VOF (space group P4₁2₁2), (100) face, film 9.2 angstroms in thickness by HISS => max. atomic spin moment ms 1.648 Bohr magnetons
Mg₃SnSe₄ (space group I4̄2m), (100) face, film 6.1 angstroms in thickness by HSEsol => calculated band gap Eg 1.7 eV
Mn₃Ga₄ (space group R3̄m), neutral Ga vacancy (11-fold site), Ga-rich limit, 28-atom supercell by DFT (LDA) (remark: doubtful: it includes the strain energy of another functional's geometry) => formation energy E_f 2.1 eV
CuRuBr₆ (space group C2/m), atomically thin sheet, 2 layers thick by rVV10 => WF 6.3 eV